Computed values

## ScCrO₂Br₂ (space group #25)
r²SCAN+U+rVV10 results
mean Bader charge (Sc): 2.03 e
mean Bader charge (Cr): 1.74 e
mean Bader charge (O): -1.31 e
mean Bader charge (Br): -0.58 e

## La₃Mg₃TlIn₂ (space group #189)
r²SCAN results
formation energy: -0.52 eV per atom

## PbNiF6 (space group R-3)
r²SCAN+U results
gap slope with pressure: -12.7 meV/GPa
calculated gap slope with log volume: 0.37 eV
calculated least direct gap slope with log volume: 0.37 eV
log moment slope with log volume: -0.06
hydrostatic bulk modulus: 28.8 GPa

## CrV₂O₆ (space group #2)
HSE06 results
sizes of the largest moments within atomic spheres (Cr): 2.40 μB
sizes of the largest moments within atomic spheres (V): 0.74 μB

## BeIBr (space group #46)
r²SCAN+rVV10 results
energy above hull: 13 meV/atom
cohesive energy: 3.15 eV/atom
density: 3.90 g/cm³
formation energy with spin-orbit coupling: -0.868 eV/atom

## Sr₄Cu₂Fe₃O₈Se₂ (space group #139)
r²SCAN results
magnetisation: 0.019 T
spin polarisation at Fermi level: -9 %

## Zr₂IrPd (space group #38)
r²SCAN results
elastic constant (C44): 4.1 GPa
elastic constant (C55): 63.9 GPa
elastic constant (C66): 85.8 GPa

## LaZn₂Sb₂ (space group #164)
r²SCAN+rVV10 results
electrons per atom (filled shells, La 5d): 2.3
band centre from the Fermi level (filled shells, La 5d): -2.95 eV
electrons per atom (filled shells, La 4f): 0.2
band centre from the Fermi level (filled shells, La 4f): -1.90 eV
electrons per atom (filled shells, Zn 3d): 10
band centre from the Fermi level (filled shells, Zn 3d): -8.02 eV

## Cu₂TiAl (space group #194)
r²SCAN results
electrons per atom (filled shells, Cu 3d): 9.7
band centre from the Fermi level (filled shells, Cu 3d): -3.88 eV
electrons per atom (filled shells, Ti 3d): 3.0
band centre from the Fermi level (filled shells, Ti 3d): -1.94 eV
electrons per atom (filled shells, Al 3p): 2.8
band centre from the Fermi level (filled shells, Al 3p): -3.27 eV

## MgV3O8 (space group Cm)
HSE06 results
sizes of the largest moments within atomic spheres (V): 0.75 μB

## LaScIn (space group P4/nmm)
r²SCAN results
electrons per atom (filled shells, In 5s): 1.2
band centre from the Fermi level (filled shells, In 5s): -5.49 eV
electrons per atom (filled shells, In 5p): 2.6
band centre from the Fermi level (filled shells, In 5p): -1.30 eV

## ScGaS₂ (space group #194)
r²SCAN results
electrons per atom (filled shells, Sc 3d): 1.6
electrons per atom (filled shells, Ga 4s): 1.8
band centre from the valence band top (filled shells, Ga 4s): -4.46 eV
electrons per atom (filled shells, Ga 4p): 1.0
electrons per atom (filled shells, S 3p): 4.7
band centre from the valence band top (filled shells, S 3p): -3.72 eV

## TmIrGe (space group #62)
r²SCAN results
unscreened plasma energy of free electrons: 2.58 eV
least unscreened plasma energy over polarisations: 2.08 eV
lowest plasmon: 18.59 eV
sunlight absorbed by an opaque piece: 53 %
daylight through a 10 nm film: 31 %
width of hyperbolic range: 0.00 eV

## Ag₂NiTeO₆ (space group #2)
r²SCAN+U results
mean Bader charge (Ag): 1.00 e
mean Bader charge (Ni): 1.42 e
mean Bader charge (Te): 3.36 e
mean Bader charge (O): -1.13 e

## C6H12MgO14P2 (space group P-1)
r²SCAN+rVV10 results
bulk modulus: 28 GPa

## Cd₂SiAs₄ (space group #62)
r²SCAN results
energy above hull: 6 meV/atom
cohesive energy: 2.79 eV/atom
density: 5.41 g/cm³